At the r2SCAN level, MgPdIn (space group Pnma) shows an Im ε_inter at ħω = 0.5 eV of 86, an Im ε_inter at ħω = 0.75 eV of 45, an Im ε_inter at ħω = 1 eV of 27, an Im ε_inter at ħω = 1.25 eV of 28, an Im ε_inter at ħω = 1.5 eV of 26 and an Im ε_inter at ħω = 2 eV of 14.
At the r2SCAN level, Ca2GaRhO6 (space group P2_1/c) shows a Ca 3d PDOS at E_F (states/eV/Ca atom) of 0.039, a Ga 4s PDOS at E_F (states/eV/Ga atom) of 0.011, a Ga 4p PDOS at E_F (states/eV/Ga atom) of 0.033, a Rh 4d PDOS at E_F (states/eV/Rh atom) of 1.73 and an O 2p PDOS at E_F (states/eV/O atom) of 0.25.
According to r2SCAN, Ca2MgIr4P3 (space group P-4m2) has an unscreened plasma energy of the conduction electrons of 3.32 eV, a lowest unscreened intraband plasma energy over electric-field directions of 3.24 eV, a lowest plasmon energy of 19.33 eV, a solar absorptance at zero transmittance of 47 %, a visible light transmittance of a 10 nm film of 26 % and a spectral width of the hyperbolic regime of 0.00 eV.
At the r2SCAN level, ordered Ba0.5Sr0.5ZnSn (space group P-3m1) shows a mean atomic volume of 29.9 Å3/atom.
At the HSE06 level, Na2Al2ZrS6 (space group C2/m) shows a computed minimum direct band gap of 2.77 eV and a computed electronic band gap E_g with SOC included of 2.42 eV.
At the r2SCAN+U+rVV10 level, Rb6Mn3Cl14 (space group P3) shows a saturation magnetisation μ_0M_s of 0.21 T.
At the r2SCAN level, ZrRhAuZn (space group I-4m2) shows a DOS at E_F of 0.19 per eV per atom.
According to r2SCAN+rVV10, CrIrTe4 (space group C2/m) has a maximum sphere-projected spin moment of 3.05 μ_B.